4H-silicon carbide (P63mc, hexagonal), Si-site Hg (HgSi), 4H polytype, charge -1, spin 1/2, on the hexagonal site of Si, about C1 symmetry, nucleus: C with 3 Si at 1.82 to 1.85 Å and 1 Hg at 2.17 Å, 3.51 Å from the atom with the most spin / DD-PBE0 on HSE06 geometries / ¹³C Fermi contact term a 14.7 MHz / b(¹³C) (where A∥ = a + 2b) 18.9 MHz / atomic spin population (Voronoi partitioning) 0.188 electrons